First-principles data

r2SCAN+rVV10 gives SmCs3P2S8 (P21/c) a mean Bader charge (Cs) of 0.83 e, a mean Bader charge (Sm) of 1.97 e, a mean Bader charge (P) of 1.62 e and a mean Bader charge (S) of -0.96 e. r²SCAN predicts that Sc3RuAl3Si2 (P-62m) has a shear modulus of 85.2 GPa, a Young's modulus of 206 GPa, a Poisson ratio of 0.21, a density of 4.04 g/cm³, a hydrostatic bulk modulus of 117 GPa and a universal anisotropy index of 0.18. r2SCAN+rVV10 shifted to the HSE06 gap gives C6H6N4O2 (P-1) an onset of direct absorption at 1 per μm of 4.00 eV, a computed onset above band gap of 0.13 eV, an onset of direct absorption at 10 per μm of 4.72 eV, a direct absorption at 589 nm of 0.00 per μm and an efficiency of an ideal solar cell 0.5 μm thick by direct absorption of 0.0 %. r²SCAN predicts that Sc2Ag8Zn (C2/m) has a states at the Fermi level per eV per atom of its element (Sc 3d) of 0.89, a states at the Fermi level per eV per atom of its element (Ag 4d) of 0.038 and a states at the Fermi level per eV per atom of its element (Zn 3d) of 0.004. HSE predicts that Zn5Rb2P4 (Cmcm) has a computed band gap of 1.57 eV. r²SCAN predicts that InAuNi2 (Fm-3m) has a unscreened plasma energy of free electrons of 6.22 eV, a lowest plasmon of 12.28 eV, a plasmonic quality −ε1/ε2 at 633 nm of 0.32, a sunlight absorbed by an opaque piece of 39 %, a daylight through a 10 nm film of 37 % and a mean interband ε2 from 800 to 2500 nm of 18. r²SCAN predicts that In3Pd2La (P6/mmm) has a bulk modulus of 94 GPa. r²SCAN gives GaNi4Sc (Cmmm) an interband ε2 (3 eV) of 12 and an interband ε2 (5 eV) of 6.9. r²SCAN predicts that Np3MnLi4Se8 (R-3m) has a states at Fermi level with spin-orbit coupling of 0.17 per eV per atom. r2SCAN+U gives VTaAlO6 (P42nm) a distance to the next valence band of its spin of 0.48 eV. r²SCAN predicts that Ti6ZnN4 (Cmcm) has an interband ε2 (3 eV) of 12 and an interband ε2 (5 eV) of 7.4. HSE predicts that ReLi4NaO6 (C2/m) has a computed least direct gap of 3.71 eV, a computed band gap with spin-orbit coupling of 3.63 eV and a computed least direct gap with spin-orbit coupling of 3.63 eV. r²SCAN gives InNb6Ta (Pm-3) a field gradient Vzz (Ta) of 0.00 ×10²¹ V/m², a field gradient Vzz (Nb) of 11.6 ×10²¹ V/m², a field gradient's asymmetry (Nb) of 0.83, a quadrupole coupling size (Nb) of 90.0 MHz, a highest NQR line (Nb) of 14.1 MHz and a field gradient Vzz (In) of 0.00 ×10²¹ V/m². r²SCAN predicts that AuZr2B2 (Cmmm) has a colour CIELAB (L*) of 70, a colour CIELAB (a*) of 1, a colour CIELAB (b*) of -3 and a colour CIELAB (C*) of 3. r2SCAN+rVV10 predicts that SnDy3Na3Se8 (R-3m) (remark: 4f levels left out) has an energy above hull of 34 meV/atom, a density of 5.51 g/cm³ and a formation energy with spin-orbit coupling of -1.645 eV/atom. r2SCAN+rVV10 predicts that Ag2CeRb2Te4 (C2/m) has an electron mass (along b) of 9.9 m_e. r2SCAN+rVV10 shifted to the HSE06 gap gives Fr3GeS3 (C2/m) an onset of direct absorption at 1 per μm of 3.06 eV, a computed onset above band gap of 0.19 eV, an onset of direct absorption at 10 per μm of 3.27 eV, a direct absorption at 589 nm of 0.00 per μm and an efficiency of an ideal solar cell 0.5 μm thick by direct absorption of 3.6 %. r2SCAN+rVV10 gives C16H18N4Na2O12V2 (P-1) a nearest neighbours (Na–O) of 2.27 Å. r²SCAN predicts that VTiGeC (P-6m2) has a formation energy of -0.70 eV/atom. r2SCAN shifted to the HSE06 gap gives SrB4O6F2 (P-1) a refractive index at 589 nm (nearly perpendicular to the ab plane) of 1.45, a refractive index at 589 nm (at 9° from a) of 1.52 and a refractive index at 589 nm (at 37° from b) of 1.53. r²SCAN gives AlCo5Hf2B2 (P4/mbm) a mean Bader charge (Hf) of 1.66 e, a mean Bader charge (Co) of -0.75 e, a mean Bader charge (Al) of 1.66 e and a mean Bader charge (B) of -0.63 e. HSE gives Ca2NaSbCl8 (P2/m) a computed least direct gap of 3.86 eV, a computed band gap with spin-orbit coupling of 3.73 eV and a computed least direct gap with spin-orbit coupling of 3.75 eV. r²SCAN gives Dy2SrO4 (Pnma) a mean Bader charge (Sr) of 1.57 e, a mean Bader charge (Dy) of 2.13 e and a mean Bader charge (O) of -1.46 e. r2SCAN+U gives CaNiVO9P2 (Pnma) a mean Bader charge (Ca) of 1.68 e, a mean Bader charge (Ni) of 1.43 e, a mean Bader charge (V) of 2.24 e, a mean Bader charge (P) of 3.89 e and a mean Bader charge (O) of -1.46 e. r²SCAN gives Ca5La (Amm2) a net magnetic moment of 0.14 μB/atom. r²SCAN predicts that Zr4Ni3Pd (Pmm2) has a volume of 17.2 Å³/atom. r²SCAN gives Sn2Au9Sr (R-3m) a plasma frequency of 4.17 eV, a rms Fermi velocity of 6.86 ×10⁵ m/s, a resistivity times mean free path of 20.6 ×10⁻¹⁶ Ω m², a lowest plasma frequency of 3.98 eV, a highest plasma frequency of 4.26 eV and a resistivity times mean free path along best axis of 19.7 ×10⁻¹⁶ Ω m². r2SCAN+rVV10 predicts that Rb2MnSc2Te6 (C2/m) has a site moments (Mn) of 3.70 μB. r²SCAN predicts that Ga3AgY2 (Fmmm) has an electrons per atom (filled shells, Y 4d) of 2.1, a band centre from the Fermi level (filled shells, Y 4d) of -2.26 eV, an electrons per atom (filled shells, Ag 4d) of 9.7, a band centre from the Fermi level (filled shells, Ag 4d) of -5.48 eV, an electrons per atom (filled shells, Ga 4s) of 1.1 and a band centre from the Fermi level (filled shells, Ga 4s) of -6.89 eV. r²SCAN predicts that ZnIr2Sc (P4/mmm) has a permittivity at 633 nm (ε1) of 3.2 and a permittivity at 633 nm (ε2) of 25. r2SCAN+rVV10 predicts that PaHSeI (R3m) has a resistivity times mean free path along worst axis of 196 ×10⁻¹⁶ Ω m² and a spin polarisation of current of 100 %. r2SCAN+rVV10 gives C12H9Br3N2Zn (P-1) a volume of 12.6 Å³/atom.